Simulation summary

| Crystal | Symmetry | Theory | Theoretical band gap [eV] |
|---|---|---|---|
| tetragonal Al₂ZnGeN₄ | I4̄2m, No. 121 | HSE06 | 4.2 |